{"formula": "YCuSn2", "sg": "P4/nmm", "xc": "r2SCAN", "net spin moment [μB/atom]": 0.0}
{"formula": "CuAl2-type Ta2Ni", "sg": "I4/mcm", "case": "(103) surface, no spin", "xc": "r2SCAN", "work function [eV]": 4.2}
{"formula": "OsGe2 (osmium digermanide)", "sg": "C2/m, No. 12", "xc": "r2SCAN", "net spin moment [μB/atom]": 0.0}
{"formula": "Mg3(BO3)2", "sg": "Pnnm", "xc": "HSE06", "theoretical minimum direct energy gap [eV]": 7.69}
{"formula": "KCu2TaSe4", "sg": "Ama2, No. 40", "xc": "r²SCAN+rVV10", "net spin moment [μB/atom]": 0.0}
{"formula": "CaInSb", "sg": "Cmcm, No. 63", "xc": "vdW-DF-cx", "ΔEf [eV per atom]": -0.6}
{"formula": "Li2AcIn", "sg": "Fm-3m, No. 225", "xc": "r²SCAN+rVV10", "V/N [A^3/atom]": 24}
{"formula": "Ca2RuH4", "sg": "Cmcm, No. 63", "xc": "r2SCAN", "remark": "the crystal is unstable", "H2 release energy [eV per molecule]": 1.97}
{"formula": "Sr3AlSb3", "sg": "Cmce, No. 64", "xc": "r2SCAN", "V/N [A^3/atom]": 35}
{"formula": "Ba3Lu2O7", "sg": "I4/mmm, No. 139", "xc": "r2SCAN", "volumetric mass density [g/cm³]": 7.24, "decomposition energy (negative if stable) [meV/atom]": 71, "energy of cohesion [eV per atom]": 5.89, "N(EF) [per eV per atom]": 0.33}
{"formula": "MgRuO4", "sg": "Cmcm, No. 63", "xc": "r2SCAN", "maximum local moment m_max [μB]": 0.76, "magnetic polarization J [T]": 0.00, "energy by which FM order is favored over the best competing order [meV per magnetic atom]": -12}
{"formula": "Ca4Mg3H14", "sg": "P-62m, No. 189", "xc": "HSE06", "theoretical minimum direct energy gap [eV]": 4.31}
{"formula": "2H-MoSe2", "sg": "P63/mmc", "lab value": "formation enthalpy = -234.4 kJ/mol, or -0.8098 eV/atom (298 K, fluorine combustion calorimetry)", "xc": "rev-vdW-DF2", "ΔEf [eV per atom]": -0.7}
{"formula": "Sr4Bi2O", "sg": "I4mm, No. 107", "xc": "derived from G0W0 from HSE06", "G₀W₀ quasiparticle gap opening relative to HSE06 [eV]": 0.53}
{"formula": "CaMgS2", "sg": "R-3m", "xc": "HSE06", "theoretical minimum direct energy gap [eV]": 4.69}
{"formula": "BaCaNI", "sg": "R-3m, No. 166", "xc": "HSE06", "theoretical minimum direct energy gap [eV]": 2.57, "bandgap calculated with spin–orbit coupling (SOC) [eV]": 2.56}
{"formula": "Ta2WRe", "sg": "Fm-3m, No. 225", "xc": "r2SCAN", "ΔEf [eV per atom]": -0.3}
{"formula": "BiSb (bismuth antimonide)", "sg": "R3m, No. 160", "xc": "HSE06", "remark": "without spin-orbit coupling", "theoretical Eg [eV]": 0.1}
{"formula": "Cs4Co3F10", "sg": "Cmce, No. 64", "case": "(001) face", "xc": "r2SCAN", "γ_surf [J m-2]": 0.3}
{"formula": "VCr2C2", "sg": "Cmcm, No. 63", "xc": "PBEsol", "ΔEf [eV per atom]": -0.3}
{"formula": "TiNiGa", "sg": "P-62m, No. 189", "xc": "r2SCAN", "ΔEf [eV per atom]": -0.6}
{"formula": "Mg2InSbN4", "sg": "Pmn21", "case": "(230) surface", "xc": "r2SCAN", "γ_surf [J m-2]": 1.4}
{"formula": "MnSn2O6", "sg": "P42/mnm, No. 136", "xc": "a test of r²SCAN's magnetic order (no splitting calculated)", "remark": "not an altermagnet", "average altermagnetic splitting ⟨ΔE⟩ from HSE06 [eV]": 0.000}
{"formula": "CuMg2InS4", "sg": "I-42m, No. 121", "xc": "r2SCAN", "net spin moment [μB/atom]": 0.0}
{"formula": "Mg3In", "sg": "P63/mmc", "lab value": "Mg3In (AuCu3 type, Pm-3m): band gap = 0 eV (a metal, no gap)", "xc": "LDA", "theoretical Eg [eV]": 0.0}
{"formula": "Hf2ZnC", "sg": "Cmcm, No. 63", "xc": "r2SCAN", "volumetric mass density [g/cm³]": 11.53, "decomposition energy (negative if stable) [meV/atom]": 16, "energy of cohesion [eV per atom]": 6.14, "N(EF) [per eV per atom]": 0.36}
{"formula": "trirutile nickel tantalate", "xc": "r2SCAN", "net spin moment [μB/atom]": 0.0}
{"formula": "PdPt3", "sg": "I4/mmm, No. 139", "xc": "r2SCAN", "K0 [GPa]": 241}
{"formula": "Hg2CdTe2Se", "sg": "Imm2", "xc": "HSE06", "theoretical minimum direct energy gap [eV]": 0.31, "bandgap calculated with spin–orbit coupling (SOC) [eV]": 0.09}
{"formula": "TiVO4", "sg": "C2221, No. 20", "xc": "r²SCAN+U", "maximum local moment m_max [μB]": 0.81, "magnetic polarization J [T]": 0.17, "energy by which FM order is favored over the best competing order [meV per magnetic atom]": 1}
{"formula": "Li2Mg3Si2", "sg": "R-3m, No. 166", "xc": "r2SCAN", "shear modulus G [GPa]": 38, "Young's modulus of elasticity [GPa]": 91}
{"formula": "Fe4Co", "sg": "Cmmm", "xc": "r2SCAN", "ΔEf [eV per atom]": -0.1}